Simulation summary

1. BaSr2Al2Sb4 (space group #12): r2SCAN+rVV10 band centre from the Fermi level (filled shells, Sb 5p) -2.45 eV
2. TiSbS3 (space group Pnma): r2SCAN+rVV10 band centre from the Fermi level (filled shells, S 3p) -3.94 eV
3. TlCu2S2 (space group I4/mmm): r²SCAN band centre from the Fermi level (filled shells, S 3p) -3.55 eV
4. Y3Te2S2 (space group C2/m): r2SCAN+rVV10 band centre from the Fermi level (filled shells, S 3p) -4.84 eV